Task: estimate the r2SCAN result for Zr2O in P-31m.
Answer: net magnetic moment μ 0.00 μB per atom

Q: What does Boltzmann equation in r2SCAN give for TiVO3 in R-3 (temperature: 300)?
A: The mean relative spectral width of the phonon modes at 300 K from Boltzmann transport theory at the r²SCAN level is 1.30 % and the wave-like tunneling fraction of the lattice thermal conductivity at 300 K from the Boltzmann transport equation with r2SCAN is 2.24 %.

Task: estimate the LDA result for GeRuO4 in Cmmm.
Answer: E_f -1.60 eV/atom

Task: estimate the HSE06 result for ordered Cd0.15Zn0.85O in P-4.
Answer: mean atomic volume 12.5 Å³/atom

Q: What does r2SCAN give for O3-NaTiO2 in R-3m?
A: The B0 is 133 GPa.

Q: What does r2SCAN give for La3CuN3 in P4/mmm?
A: The ρ_calc is 6.95 g/cm3, the energy above the convex hull of competing phases is 25 meV per atom and the Fermi-level density of states is 0.20 per eV per atom.

Task: estimate the HSE06, with r2SCAN's spin-orbit correction result for Sr3W2O9 in C2/c.
Answer: calculated photodiode band gap 4.25 eV

Task: estimate the r2SCAN result for SrIrO3 in Cmcm.
Answer: modulus of rigidity 84 GPa and Young modulus 217 GPa

Task: estimate the AMSET (on HSE06's bands) result for TlBiS2 in R-3m (wavelength: 850, thickness: 1500, diameter: 20, bias: 2, gap: HSE06, bands: hse06).
Answer: μe in the photodiode 278.9 cm²/(V s) and μh (photodiode) 234.8 cm²/(V s)

Q: What does r2SCAN give for Ta4Fe5Sb4 in P-43m?
A: The mean atomic volume is 16.4 Å³/atom.

Task: estimate the r2SCAN result for Hf3RuOs2 in P-3m1.
Answer: ρ_calc 16.61 g/cm3, energy above the convex hull of competing phases -1 meV per atom, cohesive energy Ec 7.77 eV/atom and Fermi-level density of states 0.14 per eV per atom

Task: estimate the r2SCAN+rVV10 result for CsNdS2 in P63/mmc.
Answer: ρ_calc 4.60 g/cm3 and energy above the convex hull of competing phases -145 meV per atom

Task: estimate the r2SCAN+rVV10 result for La3Ag in Pm-3m.
Answer: net magnetic moment μ 0.00 μB per atom

Q: What does PBEsol give for YRuIrSn in F-43m?
A: The ρ_calc is 11.88 g/cm3, the energy above the convex hull of competing phases is 166 meV per atom and the Fermi-level density of states is 0.09 per eV per atom.

Q: What does r2SCAN+rVV10 give for RbTlCdSe3 in Cmcm?
A: The E_f is -0.70 eV/atom.

Task: estimate the DD-RSH-CAM with spin-orbit coupling result for MgZr(BO3)2 in R-3.
Answer: calculated excess of the smallest direct bandgap over the fundamental bandgap at the DD-RSH-CAM level 0.12 eV